{"formula": "intermetallic Ni₈CuAu", "sg": "C2/m", "xc": "EAM (force field)", "GH [GPa]": 67.54, "polycrystalline Young's modulus (Hill) [GPa]": 177.8, "Γ-point frequency of the computational cell's topmost phonon branch [cm^-1]": 292.6, "excess enthalpy over a mechanical mixture of Immm Ni₄Cu and Immm Ni₄Au [meV per atom]": -10.34, "Poisson's ratio (Voigt–Reuss–Hill average)": 0.316, "longitudinal sound velocity vl (polycrystalline) [km/s]": 4.893}